First-principles data

With PBEsol at r2SCAN's lattice, we obtain for the platinum-boron pair (Pt_Si–B_Si) in c-Si (q = -1, point group Cs) a shortest B–Si bond length at the defect (64-site supercell, single k-point) of 1.998 Å.